HSE06 (partly with r²SCAN force constants) + T-matrix and Boltzmann transport run on carbon (C) (space group Fd-3m), Fe(i) defect, charge -2, no free-carrier scattering, 1e20 defects/cm³ (remark: the same calculation in r2SCAN missed its lab check on dopants that give free carriers; from a small supercell, whose images affect the defect strongly) finished: average phonon-defect scattering rate at 4 THz = 2.1 ns⁻¹, average phonon-defect scattering rate at 6 THz = 19 ns⁻¹, average phonon-defect scattering rate at 8 THz = 310 ns⁻¹, average phonon-defect scattering rate at 12 THz = 290 ns⁻¹, average phonon-defect scattering rate at 16 THz = 250 ns⁻¹, average phonon-defect scattering rate at 24 THz = 210 ns⁻¹
HSE06 ΔSCF run on Al2O3 on arsenic-terminated (001) In0.5Ga0.5As, Ga atom (bonded to 3 As at 2.57 to 2.81 Å; 2.7 Å from the defect's centre; 2.4 Å into the In0.5Ga0.5As from the interface) at O on As's site with added H (charge 0; 4.4 Å into the In0.5Ga0.5As from the interface) in a stack (remark: atoms' shifts narrowly missed their lab check; one small model of the interface; the alloy is an ordered stand-in) finished: defect-induced shift in the Ga 2p binding energy of the same atom = -0.84 eV
PBEsol + Landauer transport run on Mn substituting for Al at the Σ5 (310)[001] symmetric tilt grain boundary in CsCl-type NiAl, 3.86 solute atoms per nm² (remark: the same calculation in r2SCAN missed its lab check on pure metals' clean boundaries; what a magnetic solute adds depends strongly on the functional; may not be converged) finished: increase in resistance-area product over the clean boundary = 0.111 fΩ m², resistance-area product = 0.667 fΩ m², electron reflection coefficient R (mean) = 40.2 %, areal Landauer conductance = 0.6023 ×10¹⁵ S/m²
DFT-PBEsol run on titanium mononitride (TiN) (space group Fm-3m), random distribution of O on the N sublattice, 12.0 per 100 lattice sites, or 24% of the N sites finished: density of states at the Fermi level = 0.44 states/(eV atom)
r²SCAN on r²SCAN+rVV10 geometries run on unsupported ultrathin film of alpha-phase Al2O3 (corundum, R-3c) consisting of 5 cation layers parallel to (01-12), indexed on a 4.8 × 4.8 × 13.0 Å cell, bare (remark: not checked against measurements) finished: surface formation energy (mean of both faces) = 2.4 J/m², energy relative to the bulk α (corundum, R-3c) phase = 717.8 meV per cation, absolute electrostatic potential energy difference between the vacuum regions on either side of the slab = 1.88 eV
transition-state theory on RPBE//r²SCAN+rVV10 run on anatase TiO2(101) without adsorbates, etch step CH3Cl(g) → CH3 (on 1 O) + Cl (on 1 Ti) (CH3Cl breaking its C-Cl bond), 1.16 nm² cell (remark: not checked against measurements) finished: lg(r/s⁻¹) per free surface site at 25 °C, starting from the gas at a pressure of 1 Torr = -30.3, lg(r/s⁻¹) per free surface site at 250 °C, starting from the gas at a pressure of 1 Torr = -16.6, lg(r/s⁻¹) per free surface site at 600 °C, starting from the gas at a pressure of 1 Torr = -9.1
r²SCAN+rVV10 on rev-vdW-DF2 geometries run on (0001) plane of low quartz (α-SiO2) with a silanol number of 9.7 OH/nm² (all geminal), ordered monolayer of the silanetriol C2H8O3Si (O-H* + R-Si(OH)3 → O-Si(OH)2R* + H2O, R = ethyl), 3.25 molecules per nm², 2 per cell (remark: this kind of calculation missed its lab check; such changes were mostly too negative; the silanes aren't cross-linked) finished: work function shift ΔΦ on coating (vacuum-level step, excluding band bending) = -0.91 eV
DFT-PBEsol run on interstitial N at the coincidence interface of tetragonal MoSi2(110) with β-Si3N4(0001), one solute atom per 0.53 nm², matched at 3:1 surface cells, rotated by 29.9°, Si3N4 strained by 3.1% and 2.8% (remark: the same calculation in r2SCAN missed its lab check; an idealized interface, with no sites tried inside the Si3N4; the fracture surfaces are metastable) finished: solute-induced change in the work of separation per solute atom in the Rice-Wang model, solute on the MoSi2 side after fracture (negative = embrittling) = -0.84 eV
PBEsol + Boltzmann transport run on face-centered cubic metallic lithium finished: ρph(295 K) = 9.72 μΩ·cm, ρph(373 K) = 12.5 μΩ·cm, ρph(673 K) = 22.4 μΩ·cm
PBEsol on r²SCAN+rVV10 geometries run on m-Hf0.5Zr0.5O2 (100) slab in vacuum (P21/c, 6 cation layers), Hf and Zr in alternate planes, with 2 NH3 taken up on each face per 27 Å² cell (remark: not checked against measurements; sensitive to the arrangement of H) finished: absolute electrostatic potential energy difference between the vacuum regions on either side of the slab = 0.01 eV
DFT-PBEsol run on cluster of 6 Zn atoms on Si(111) terminated by a single H on each top Si atom, lowest form found, unreacted with the surface (remark: the same calculation in r2SCAN+rVV10 missed its lab check; a larger cell may hold a lower, longer shape; rests on an intact structure that is metastable against reacting with the surface) finished: binding energy per atom relative to isolated adatoms (positive = bound) = 0.41 eV, adatom detachment energy (one atom, final state an isolated adatom) = 0.64 eV, energy per metal atom referenced to the bulk phase of the metal = 1.10 eV, energy released per atom on forming the adsorbed cluster from free gas-phase atoms (positive if exothermic) = 0.48 eV, fragmentation energy, N → 4 + 2 atoms, both fragments adsorbed = 0.80 eV, fragmentation energy, N → 3 + 3 atoms, both fragments adsorbed = 0.95 eV
PBE0-D3(BJ)//ωB97X-D3(BJ) run on gas-phase dissociation LaH(vinyl)2 → La(vinyl)2 + H (remark: not checked against measurements) finished: bond dissociation energy (BDE) at 0 K = 2.84 eV
RPBE run on V_Si on the Si-terminated (110) surface of FeB-type HfSi, top atoms shifted to the lowest form found in the cut's own cell (remark: the same calculation in r2SCAN missed its lab check on pure metals' adatoms; uses lower magnetic states in which it wasn't relaxed) finished: migration barrier parallel to [001] = 1.32 eV, sum of formation and migration energies for diffusion along [001], stoichiometric composition at 300 °C = 1.68 eV, migration energy barrier transverse to [001] = 2.90 eV, activation energy for diffusion perpendicular to [001] (formation + migration), stoichiometric crystal at 300 °C = 3.26 eV
rev-vdW-DF2 run on reaction Mo(CH2CHCH2)Cp(CO)2* + O* → Mo(CH2CCH2)Cp(CO)2* + OH* on Mo(111) (remark: this method puts whole depositions too far uphill) finished: energy of reaction with all species adsorbed separately = -0.85 eV
transition-state theory on optB88-vdW//r²SCAN+rVV10 run on amorphous Ta2O5 with 4.7×10¹⁴ OH/cm², reaction O-H* + MoCl5 → O-MoCl4* + HCl at a full inhibitor layer of butylphosphonic acid (bound by BuPO3H2 + OH* → PC4H10O3* + H2O; 4.7 per nm²), less one molecule per cell,, 1.27 nm² cell, gas at 10 Pa (remark: not checked against measurements; from a constrained structure, not a true saddle; one patch of a glass that a learned potential made; other bonds change too; the reference layer relaxed to a lower form; the separated products may be too high; the slab has a lower form; with estimated vibrations) finished: log10 of the net turnover frequency in s⁻¹ at 250 °C, neglecting competing reactions = -12.6, log10 of the net turnover frequency in s⁻¹ at 400 °C, neglecting competing reactions = -9.9, log10 of the net turnover frequency in s⁻¹ at 550 °C, neglecting competing reactions = -8.1
HSE06+rVV10 on r²SCAN+rVV10 geometries run on one Re atom on free-standing pristine monolayer 1H-WSe2 (remark: the same calculation in r2SCAN+rVV10 missed its lab check; a second code binds it more weakly) finished: saddle-point energy for passing through, measured from the free-atom limit = -0.48 eV
optB88-vdW//rev-vdW-DF2 run on breakdown of Al(CH3)F2 already adsorbed on rhodium (211) into AlF2* and CH3* (remark: the same calculation in rev-vdW-DF2 missed its lab check) finished: activation energy (Ea) relative to the adsorbed reactant state = 0.01 eV, transition-state energy referenced to the vapour-phase reactant = -1.85 eV
PBE0-D3(BJ)//ωB97X-D3(BJ) run on the gas-phase dissociative ionization e⁻ + ZnMe(NiPr2) → Zn(NiPr2) + CH3⁺ + 2 e⁻ (remark: not checked against measurements) finished: thermochemical threshold Eth(0 K) = 13.18 eV
r²SCAN+rVV10 run on SiHMe3 adsorbed on β-Si3N4(0001) with 6.0 OH and 6.0 NH per nm², coverage 0.67 per nm², intact (remark: the surface is metastable, as it has a lower form) finished: minimum nonbonded H(ads)···H(surf) distance = 2.13 angstrom
RPBE at r²SCAN's lattice run on wurtzite GaN (space group P63mc), interstitial N, charge +2, C1 but nearly Cs symmetry finished: nitrogen–nitrogen bond distance in the defect centre = 1.202 angstrom
HSE06 ΔSCF on r²SCAN geometries run on In-Ga-Zn oxide (amorphous, 1:2:1 metal atomic ratio), In atom (with a share of the trapped electrons; neighbours O at 2.10, 2.16 and 2.35 Å; nearest metal Zn at 2.76 Å; 2.58 Å from the defect) at interstitial H (charge -1; as a hydroxyl; nearest metals Ga at 2.4 Å, Zn at 2.5 Å, Zn at 2.5 Å, In at 2.6 Å and Ga at 2.8 Å) (remark: not checked against measurements; a learned potential made the glass; metals trap two of the electrons, and in HSE06 such forms are almost never as stable as charge +1; without the cell's charged background, about 0.2 eV higher per unit of positive charge) finished: indium 3d core-level binding energy minus its mean value in the film without defects = -0.34 eV
PBEsol + harmonic transition-state theory on rescaled r²SCAN geometries and vibrations run on ruthenium aluminide (RuAl) (space group Pm-3m), O(i) migration, under 1 bar of O2, as if the solution stayed dilute and no compound formed (remark: not checked against measurements; beyond the dilute limit, so only a formal value) finished: common logarithm of the permeability coefficient in atoms per metre per second at 100 °C = 8.0, common logarithm of the permeability coefficient in atoms per metre per second at 400 °C = 12.5, common logarithm of the permeability coefficient in atoms per metre per second at 800 °C = 14.7
LAK on r²SCAN geometries run on In-Ga-Zn oxide (amorphous, 4:1:1 metal atomic ratio), In atom (neighbours O at 2.13, 2.13, 2.14 and 2.14 Å; H at 1.83 Å; nearest metal Zn at 3.16 Å; 1.83 Å from the defect) at interstitial H (charge -1; as H on metal; nearest metals In at 1.8 Å, Zn at 2.1 Å, In at 2.6 Å, Zn at 2.8 Å and In at 3.0 Å) (remark: such values missed their lab check, which had only other elements; a learned potential made the glass; usually not the lowest form at this charge) finished: nuclear quadrupole interaction constant C_Q(¹¹⁵In) = -212 MHz, EFG tensor asymmetry = 0.81
r²SCAN+rVV10 run on hydrogenated amorphous SiC with 42 atomic percent hydrogen (simulated as Si40C44H60), reaction Si-CH3 + H2O → Si-OH + CH4 of one molecule with one Si-CH3 bond, at one 1.85 Å bond picked for a low transition state, with the attacked Si bonded to 4 C, and the leaving C to 3 H and 1 Si at angles of 105°, 111° and 116° to the bond, in the product (remark: the glass is a bond-switching model) finished: d(Si–O) between the attacked atom and the O from the molecule = 1.66 angstrom